DFT (r2SCAN) gives an O atom (bonded to 2 Ga and 1 Zn; 2.86 Å from the defect) at an O vacancy holding one H (charge -1; as H on metal; the missing O was bonded to 1 In, 1 Ga and 1 Zn; nearest metals In at 2.0 Å, Zn at 2.0 Å, Ga at 2.0 Å, Ga at 3.0 Å and Zn at 3.7 Å) in a-InGaZnO$_{4}$ at a low density of 4.75 g/cm³ (remark: not checked against measurements; a learned potential made the glass; it may ionize in a larger cell; metals trap two of the electrons, and in HSE06 such forms are almost never as stable as charge +1; without the cell's charged background, about 0.2 eV higher per unit of positive charge; with the core hole its sign may differ) an initial-state O 1s binding-energy shift (relative to its element's mean in the defect-free film) of 0.43 eV and an initial-state O 1s binding-energy shift (relative to the same atom without the defect) of -0.03 eV.
DFT (r2SCAN) predicts that an O atom (bonded to 4 In; 2.98 Å from the defect) (the lower in shift of 2 such) at an O vacancy holding one H (charge +1; as H on metal; the missing O was bonded to 3 In; nearest metals In at 2.3 Å, In at 2.7 Å, In at 2.8 Å, In at 2.8 Å and In at 3.6 Å) in In$_{2}$O$_{3}$ with an amorphous structure (remark: not checked against measurements; a learned potential made the glass; without the cell's charged background, about 0.2 eV higher per unit of positive charge; with the core hole its sign may differ) has an initial-state O 1s binding-energy shift (relative to its element's mean in the defect-free film) of 0.04 eV and an initial-state O 1s binding-energy shift (relative to the same atom without the defect) of -0.04 eV.
DFT (r2SCAN) gives an O atom (bonded to 2 In and 1 Ga; 3.27 Å from the defect) at an O vacancy (charge +2; the missing O was bonded to 2 In and 1 Ga; nearest metals In at 2.3 Å, In at 2.3 Å, Ga at 2.4 Å, Zn at 2.6 Å and Zn at 3.4 Å) in a-InGaZnO (In:Ga:Zn = 4:2:3) (remark: not checked against measurements; a learned potential made the glass; without the cell's charged background, about 0.2 eV higher per unit of positive charge; with the core hole its sign may differ) an initial-state O 1s binding-energy shift (relative to its element's mean in the defect-free film) of 0.03 eV and an initial-state O 1s binding-energy shift (relative to the same atom without the defect) of 0.38 eV.
DFT (r2SCAN) gives an O atom (neighbours Ga at 1.85 Å (which has 4 O), Ga at 1.86 Å (4 O), Ga at 1.92 Å (4 O); 2.78 Å from the defect) at an O vacancy holding one H (charge +1; as H on metal; the missing O was bonded to 2 Ga and 2 Zn; nearest metals Ga at 1.9 Å, Zn at 2.0 Å, Zn at 2.3 Å, Ga at 2.4 Å and Ga at 3.2 Å) in amorphous Ga-Zn-O with Ga:Zn = 5:1 (remark: not checked against measurements; a learned potential made the glass; without the cell's charged background, about 0.2 eV higher per unit of positive charge; with the core hole its sign may differ) an initial-state O 1s binding-energy shift (relative to its element's mean in the defect-free film) of 0.98 eV and an initial-state O 1s binding-energy shift (relative to the same atom without the defect) of 0.63 eV.
DFT (r2SCAN) gives an O atom (bonded to 3 In and 1 Ga; 3.31 Å from the defect) at an O vacancy (charge 0; the missing O was bonded to 2 In and 2 Zn; nearest metals In at 1.6 Å, Zn at 1.8 Å, Zn at 2.1 Å, In at 2.3 Å and Ga at 3.7 Å) in a-InGaZnO (In:Ga:Zn = 5:1:6) (remark: not checked against measurements; a learned potential made the glass; with the core hole its sign may differ) an initial-state O 1s binding-energy shift (relative to its element's mean in the defect-free film) of 0.69 eV and an initial-state O 1s binding-energy shift (relative to the same atom without the defect) of 0.25 eV.
DFT (r2SCAN) gives an O atom (bonded to 3 In; 3.11 Å from the defect) at an O vacancy holding two H (charge 0; as two H on metals; the missing O was bonded to 2 In and 1 Ga; nearest metals Ga at 1.9 Å, In at 2.1 Å, In at 2.2 Å, Ga at 3.6 Å and In at 3.7 Å) in amorphous In-Ga-O with In:Ga = 1:1 (remark: not checked against measurements; a learned potential made the glass; with the core hole its sign may differ) an initial-state O 1s binding-energy shift (relative to its element's mean in the defect-free film) of 0.10 eV and an initial-state O 1s binding-energy shift (relative to the same atom without the defect) of 0.07 eV.
DFT (r2SCAN) predicts that an O atom (bonded to 4 Zn; 3.55 Å from the defect) at an O vacancy (charge +2; the missing O was bonded to 2 Ga and 1 Zn; nearest metals Zn at 2.6 Å, Ga at 3.0 Å, Zn at 3.1 Å, Ga at 3.1 Å and In at 3.1 Å) in a-InGaZnO (In:Ga:Zn = 1:1:4) (remark: not checked against measurements; a learned potential made the glass; includes a lasting rearrangement of the glass; without the cell's charged background, about 0.2 eV higher per unit of positive charge; with the core hole its sign may differ) has an initial-state O 1s binding-energy shift (relative to its element's mean in the defect-free film) of -0.31 eV and an initial-state O 1s binding-energy shift (relative to the same atom without the defect) of 0.04 eV.
DFT (r2SCAN) gives an O atom (bonded to 2 In, 1 Ga and 1 Zn; 2.80 Å from the defect) at interstitial H (charge -1; as a hydroxyl; nearest metals Zn at 2.5 Å, Ga at 2.5 Å, In at 2.8 Å, Zn at 2.8 Å and In at 3.0 Å) in a-InGaZnO (In:Ga:Zn = 2:2:1) (remark: not checked against measurements; a learned potential made the glass; metals trap two of the electrons, and in HSE06 such forms are almost never as stable as charge +1; without the cell's charged background, about 0.2 eV higher per unit of positive charge; with the core hole its sign may differ) an initial-state O 1s binding-energy shift (relative to its element's mean in the defect-free film) of -0.19 eV and an initial-state O 1s binding-energy shift (relative to the same atom without the defect) of -0.06 eV.
DFT (r2SCAN) predicts that an O atom (bonded to 4 In; 3.27 Å from the defect) at an O vacancy holding two H (charge 0; as two H on metals; the missing O was bonded to 3 In; nearest metals In at 1.9 Å, In at 2.1 Å, In at 2.1 Å, In at 3.7 Å and In at 3.7 Å) in amorphous In-Ga-O with In:Ga = 3:1 (remark: not checked against measurements; a learned potential made the glass; with the core hole its sign may differ) has an initial-state O 1s binding-energy shift (relative to its element's mean in the defect-free film) of 0.08 eV and an initial-state O 1s binding-energy shift (relative to the same atom without the defect) of -0.06 eV.
DFT (r2SCAN) predicts that an O atom (neighbours Ga at 1.83 Å (which has 4 O), Zn at 1.89 Å (4 O), In at 2.05 Å (5 O)) in a-InGaZnO (In:Ga:Zn = 1:2:1) (no defects, quench #2) (remark: not checked against measurements; a learned potential made the glass) has an initial-state O 1s binding-energy shift (relative to its element's mean in the defect-free film) of -0.06 eV.
PBEsol on HSE06 geometries gives the model's only O atom bonded to two Hf, one In and one Zn in the amorphous In3GaZn2O8 in a stack of bilayer of a-HfO$_{2}$ on top of a-In$_{3}$GaZn$_{2}$O$_{8}$ (remark: atoms' shifts narrowly missed their lab check; one small model of the interface) an initial-state O 1s binding-energy shift (relative to the mean line inside the amorphous In3GaZn2O8) of 0.00 eV.
DFT (r2SCAN) predicts that an O atom (bonded to 3 In and 1 Zn; to 2 In and 1 Zn without the defect; 3.43 Å from the defect) at an O vacancy holding one H (charge +1; as H on metal; the missing O was bonded to 1 Ga and 2 Zn; nearest metals Ga at 1.9 Å, Zn at 2.0 Å, Zn at 2.8 Å, Zn at 3.0 Å and Zn at 3.3 Å) in a-InGaZnO (In:Ga:Zn = 2:1:1) (remark: not checked against measurements; a learned potential made the glass; without the cell's charged background, about 0.2 eV higher per unit of positive charge; with the core hole its sign may differ) has an initial-state O 1s binding-energy shift (relative to its element's mean in the defect-free film) of 0.14 eV and an initial-state O 1s binding-energy shift (relative to the same atom without the defect) of 0.00 eV.
DFT (r2SCAN) predicts that an O atom (bonded to 3 Ga and 1 Zn; to 2 Ga and 1 Zn without the defect; 1.85 Å from the defect) at an O vacancy (charge +2; the missing O was bonded to 3 Ga; nearest metals Ga at 1.9 Å, Ga at 1.9 Å, Ga at 2.4 Å, Zn at 2.7 Å and Zn at 3.1 Å) in a-InGaZnO (In:Ga:Zn = 1:3:2) (remark: not checked against measurements; a learned potential made the glass; without the cell's charged background, about 0.2 eV higher per unit of positive charge; with the core hole its sign may differ) has an initial-state O 1s binding-energy shift (relative to its element's mean in the defect-free film) of 1.76 eV and an initial-state O 1s binding-energy shift (relative to the same atom without the defect) of 1.60 eV.
DFT (r2SCAN) gives an O atom (bonded to 2 Ga and 1 Zn; 3.07 Å from the defect) at interstitial H (charge +1; as a hydroxyl; nearest metals Ga at 2.2 Å, Zn at 2.4 Å, Zn at 2.5 Å, Zn at 2.6 Å and Ga at 2.7 Å) in amorphous Ga-Zn-O with Ga:Zn = 1:1 (remark: not checked against measurements; a learned potential made the glass; without the cell's charged background, about 0.2 eV higher per unit of positive charge; with the core hole its sign may differ) an initial-state O 1s binding-energy shift (relative to its element's mean in the defect-free film) of 0.15 eV and an initial-state O 1s binding-energy shift (relative to the same atom without the defect) of 0.00 eV.
DFT (r2SCAN) gives an O atom (bonded to 1 In and 3 Zn; 3.04 Å from the defect) at an O vacancy holding two H (charge +2; as one H on metal and a hydroxyl; the missing O was bonded to 2 In and 2 Zn; nearest metals Zn at 1.8 Å, In at 2.1 Å, In at 2.4 Å, Zn at 3.0 Å and Ga at 3.4 Å) in a-InGaZnO (In:Ga:Zn = 1:1:2) (remark: not checked against measurements; a learned potential made the glass; without the cell's charged background, about 0.2 eV higher per unit of positive charge; with the core hole its sign may differ) an initial-state O 1s binding-energy shift (relative to its element's mean in the defect-free film) of 0.36 eV and an initial-state O 1s binding-energy shift (relative to the same atom without the defect) of -0.06 eV.
DFT (r2SCAN) predicts that an O atom (bonded to 2 In, 1 Ga and 1 Zn; 2.74 Å from the defect) at interstitial H (charge -1; as H on metal; nearest metals Zn at 1.7 Å, In at 1.8 Å, Zn at 2.6 Å, Zn at 3.1 Å and Ga at 3.2 Å) in a-InGaZnO (In:Ga:Zn = 5:1:3) (remark: not checked against measurements; a learned potential made the glass; usually not the lowest form at this charge; without the cell's charged background, about 0.2 eV higher per unit of positive charge; with the core hole its sign may differ) has an initial-state O 1s binding-energy shift (relative to its element's mean in the defect-free film) of 0.41 eV and an initial-state O 1s binding-energy shift (relative to the same atom without the defect) of -0.10 eV.